First-principles data

formula & symmetry & functional & result & experimental value \\
\hline
Ta3MoW2Al2 & I4mm & DFT (r2SCAN) & ρ_calc 13.36 g/cm^3; average nearest-neighbor distance 2.771 Å; cell parameter a 4.697 Å; length of lattice vector c 11.95 Å; average nearest-neighbor distance around Ta (CN = 14) 2.969 Å; average nearest-neighbor distance around Mo (CN = 14) 2.959 Å & - \\
strontium uranium silver sulfide Sr2UAg2S5 & C2/m, monoclinic & DFT (PBEsol) & ρ_calc 5.812 g/cm^3; average nearest-neighbor distance 2.617 Å; cell parameter a 13.35 Å; lattice parameter b 3.994 Å; length of lattice vector c 9.768 Å; lattice angle β of the conventional cell 120.0 degrees & - \\
ordered FeCu2Al2.5In1.5 & C2, monoclinic & DFT (r2SCAN) & ρ_calc 6.400 g/cm^3; average nearest-neighbor distance 2.541 Å; cell parameter a 6.019 Å; lattice parameter b 12.00 Å; length of lattice vector c 6.071 Å; lattice angle β of the conventional cell 90.56 degrees & - \\
aluminum gallium carbide Al3GaC3 & Pm, monoclinic & DFT (r2SCAN) & ρ_calc 3.806 g/cm^3; average nearest-neighbor distance 1.968 Å; cell parameter a 5.794 Å; lattice parameter b 3.347 Å; length of lattice vector c 8.621 Å; lattice angle β of the conventional cell 102.9 degrees & - \\
Th2Pb2IBr11 & P1 & DFT (r2SCAN) & ρ_calc 5.112 g/cm^3; average nearest-neighbor distance 2.885 Å; cell parameter a 7.213 Å; lattice parameter b 7.224 Å; length of lattice vector c 13.50 Å; average nearest-neighbor distance around I (CN = 2) 3.129 Å & - \\
indium monosulfide & Cmcm, orthorhombic & rev-vdW-DF2 & ρ_calc 4.614 g/cm^3; average nearest-neighbor distance 2.544 Å; average nearest-neighbor distance around In (CN = 4) 2.610 Å & InS (Pnnm): density = 5.18 g/cm³ \\
ordered Zn0.25Mg0.75S & Fmm2, orthorhombic & hybrid DFT (HSE06) & ρ_calc 2.521 g/cm^3; average nearest-neighbor distance 2.395 Å; average nearest-neighbor distance around Zn (CN = 4) 2.366 Å & - \\
ordered Mg0.5Zn0.5Te0.125S0.125Se0.75 & Cm, monoclinic & DFT (PBEsol) & ρ_calc 4.211 g/cm^3; average nearest-neighbor distance 2.469 Å; cell parameter a 27.01 Å; lattice parameter b 4.102 Å; length of lattice vector c 7.087 Å; lattice angle β of the conventional cell 94.81 degrees & - \\
ordered Ta0.25Nb0.75W & I4mm, tetragonal & DFT (r2SCAN) & ρ_calc 14.72 g/cm^3; average nearest-neighbor distance 2.773 Å; cell parameter a 4.545 Å; length of lattice vector c 13.05 Å; average nearest-neighbor distance around Nb (CN = 14) 2.996 Å; average nearest-neighbor distance around Ta (CN = 14) 2.995 Å & - \\
CuAg3Si2S2Se4 & P1, triclinic & hybrid DFT (HSE06) & ρ_calc 5.029 g/cm^3; average nearest-neighbor distance 2.322 Å; cell parameter a 6.362 Å; lattice parameter b 7.007 Å; length of lattice vector c 7.009 Å; average nearest-neighbor distance around Cu (CN = 4) 2.450 Å & - \\
Sn8Ge4PbSi3 & Pm, monoclinic & DFT (PBEsol) & ρ_calc 5.480 g/cm^3; average nearest-neighbor distance 2.603 Å; cell parameter a 7.521 Å; lattice parameter b 4.328 Å; length of lattice vector c 14.47 Å; lattice angle β of the conventional cell 99.79 degrees & - \\
magnesium lanthanum iron selenide MgLa2FeSe6 & R-3, rhombohedral & DFT (PBEsol) & ρ_calc 6.146 g/cm^3; average nearest-neighbor distance 2.540 Å; cell parameter a 7.264 Å; length of lattice vector c 14.75 Å; average nearest-neighbor distance around Se (CN = 2) 2.524 Å & - \\